Calculated properties

At the rev-vdW-DF2//r2SCAN+rVV10 level, the reaction Sb (adatom) + Ge (top layer) → Sb (top layer) + Ge (adatom) (incorporation of an adatom) on clean Ge(001)-(2×1) surface (2.56 nm² surface cell) (remark: not checked against measurements) shows an incorporation energy (negative if favourable) of -0.30 eV.